DFT results

Compound  Case  Functional  Remark  ¹⁷O NMR quadrupolar coupling parameter C_Q [MHz]  EFG tensor asymmetry
amorphous InGaZnO4 (cooled at 270 K/ps)  O atom (bonded to 2 In, 1 Ga and 1 Zn at 1.86 to 2.43 Å), defect-free, quenched sample 7  DFT-r2SCAN  such values missed their lab check; a learned potential made the glass  -3.57  0.87